Computed values

kesterite Cu2Se4SnZn, -1.5% uniaxial strain along [001] by PBEsol => strain energy 0.618 meV/atom, uniaxial normal stress (compression negative) -0.553 GPa
LiSbSe2, freestanding sheet, +2% biaxial strain in its plane by LDA => strain energy 7.614 meV/atom, mean in-plane stress (σxx + σyy)/2 (negative in compression) 2.881 N/m
CaLiMg2 [P4/mmm, tetragonal], +2.4% biaxial strain in the (001) plane by MACE-MPA-0 (machine-learned potential) => strain energy 2.311 meV/atom, avg. in-plane stress (+ = tension) 0.587 GPa
Si4TiZr [Amm2, orthorhombic], +1% biaxial strain in the (001) plane, other dimensions held by PET-MAD-S 1.6 (machine-learned potential) => strain energy 3.197 meV/atom, avg. in-plane stress (+ = tension) 3.252 GPa
LaO8ScTa2 [Cm, monoclinic], -1.5% biaxial strain in the (001) plane by MACE-MPA-0+D3(BJ) (machine-learned potential) => strain energy 4.576 meV/atom, avg. in-plane stress (+ = tension) -3.650 GPa
tausonite (O3SrTi), -1% biaxial strain in the (001) plane by rigid-ion Morse (force field) => strain energy 1.999 meV/atom, avg. in-plane stress (+ = tension) -2.696 GPa
N5Nb2TaZr2 [R3m, rhombohedral], -1.5% biaxial strain in the (0001) plane by PET-MAD-S 1.6 (machine-learned potential) => strain energy 4.794 meV/atom, avg. in-plane stress (+ = tension) -4.325 GPa
O5Sc2Zn2 [P6_3/mmc, hexagonal], -2.25% biaxial strain in the (11-20) plane by PBE => strain energy 8.487 meV/atom, avg. in-plane stress (+ = tension) -4.550 GPa
antiperovskite Cr3NPt, +1.2% biaxial strain in the (111) plane by MACE-MPA-0 (machine-learned potential) => strain energy 2.764 meV/atom, avg. in-plane stress (+ = tension) 3.180 GPa
InS, freestanding sheet, -0.8% uniaxial strain in its plane, at right angles to a shortest lattice vector by PET-OMAD-S+D3(BJ) (machine-learned potential) => strain energy 0.351 meV/atom, σ2D (uniaxial, tensile positive) -0.440 N/m
C2SiTi [P3m1, trigonal], +2% biaxial strain in the (0001) plane by r2SCAN => strain energy 11.27 meV/atom, avg. in-plane stress (+ = tension) 7.457 GPa
AlLa2O6Sc [C2/m, monoclinic], -1.5% biaxial strain in the (100) plane by PBEsol => strain energy 6.401 meV/atom, avg. in-plane stress (+ = tension) -5.816 GPa
AuAlAsI [R3m], -0.8% biaxial strain in the (0001) plane by PBE => strain energy 0.963 meV/atom, avg. in-plane stress (+ = tension) -0.672 GPa
B3Ru7 [P6_3mc, hexagonal], -2% biaxial strain in the (10-10) plane by PET-MAD-S 1.6 (machine-learned potential) => strain energy 12.15 meV/atom, avg. in-plane stress (+ = tension) -8.835 GPa
hexagonal LaCl3 [P63/m], -2.4% biaxial strain in the (0001) plane, other dimensions held by PBEsol => strain energy 7.783 meV/atom, avg. in-plane stress (+ = tension) -1.935 GPa
wurtzite CdTe, -0.8% biaxial strain in the (0001) plane by PBEsol => strain energy 1.147 meV/atom, avg. in-plane stress (+ = tension) -0.607 GPa
AlO3Y [P3m1, trigonal], +2% biaxial strain in the (0001) plane, other dimensions held by PET-OMat-S (machine-learned potential) => strain energy 10.46 meV/atom, avg. in-plane stress (+ = tension) 6.265 GPa
S6Sn2Ti, freestanding sheet, -0.75% biaxial strain in its plane by LDA => strain energy 1.310 meV/atom, mean in-plane stress (σxx + σyy)/2 (negative in compression) -0.714 N/m
4H-BaO3Ru [P6_3/mmc, hexagonal], +3% biaxial strain in the (0001) plane, other dimensions held by PBEsol => strain energy 20.31 meV/atom, avg. in-plane stress (+ = tension) 7.780 GPa
AuPdSn8 [C222, orthorhombic], -0.8% uniaxial strain along [010] by PET-MAD-S 1.6 (machine-learned potential) => strain energy 0.232 meV/atom, uniaxial normal stress (compression negative) -0.366 GPa
PtSe8SnZr2, freestanding sheet, -0.8% uniaxial strain along a shortest lattice vector by LDA => strain energy 0.434 meV/atom, σ2D (uniaxial, tensile positive) -0.358 N/m
hexagonal diamond (C), +1.6% biaxial strain in the (0001) plane, other dimensions held by r2SCAN => strain energy 11.32 meV/atom, avg. in-plane stress (+ = tension) 19.92 GPa
thortveitite (O7Sc2Si2) [C2/m, monoclinic], -2% biaxial strain in the (001) plane by PBEsol => strain energy 7.273 meV/atom, avg. in-plane stress (+ = tension) -4.880 GPa
Bi5GaIn4 [R3m, rhombohedral], +0.75% biaxial strain in the (0001) plane by PBE => strain energy 0.831 meV/atom, avg. in-plane stress (+ = tension) 0.428 GPa